Simulation summary

With optB86b-vdW, we obtain for a neutral S vacancy (site 2 of 3) in rhombohedral HfSn₃S₇Se in R3m (24-atom cell, from the pure elements) (remark: doubtful: it includes the strain energy of another functional's geometry) a formation enthalpy of 1.5 eV.